Computed values

alpha-Al2O3 [R-3c], Sc on Al's site, charge -1, 1 unpaired electron, no free-carrier scattering, 1e20 defects/cm³ by HSE06 (partly with r2SCAN force constants) + T-matrix and Boltzmann transport (remark: the same calculation in r2SCAN missed its lab check on dopants that give free carriers; the defect's scattering is probably a little low; leaves out scattering by the defect's spin or reorientation) -> κ_lat perpendicular to c at room temperature 29.3 W m-1 K-1, κL ∥ c at room temperature 28.9 W m-1 K-1
bulk AlAs (F-43m) in which 3.12% of the arsenic sites are occupied by selenium (impurity density 6.8×10²⁰ cm⁻³), periodic neutral impurities, r2SCAN lattice of the undoped host, spin-orbit coupling neglected by r2SCAN (remark: not checked against measurements) -> scattering potential of the dopant for conduction electrons (product of cell volume and r.m.s. matrix element, wave vector change 1.11 Å⁻¹, 0.00 eV from the band edge) 56 eV Å³